Computed values

crystal, space group, case, theory, atomic volume [Å^3/atom]
Ba3ZrTi2O9, P4mm, +2.25% (001) biaxial strain, DFT-PBEsol, 14